Simulation summary

- amorphous Si0.323B0.452C0.226:H (7 at.% H, 2.500 g/cc): r²SCAN+rVV10 (remark: a learned potential made the glass) cv (harmonic, 500 K) 1.24 J g⁻¹ K⁻¹, cv (harmonic, 600 K) 1.32 J g⁻¹ K⁻¹
- amorphous Si90N10 at 2.263 g/cm³: r²SCAN+rVV10 (remark: a learned potential made the glass) modulus of elasticity in tension 117.918 GPa, bond length (mean) 2.287 Å, E_form 0.099 eV/atom, mean normal stress (positive in compression) -2.813 GPa